- am-InGaZnO4, O atom (neighbours Zn at 1.86 Å (which has 2 O), Zn at 2.00 Å (4 O), Zn at 2.01 Å (4 O), Zn at 2.04 Å (4 O); 2.8 Å from the defect) at an O vacancy (charge +1; the missing O was bonded to 1 Ga and 2 Zn; nearest metals Zn at 1.8 Å, Ga at 1.8 Å, Zn at 2.3 Å, Zn at 2.6 Å and Zn at 3.2 Å): r²SCAN (remark: a learned potential made the glass; it may ionize in a larger cell; this form is never the stable one in HSE06) atomic s spin population ρs in the PAW sphere 0.005 electrons, p-projected spin density integrated over the atomic PAW sphere 0.069 electrons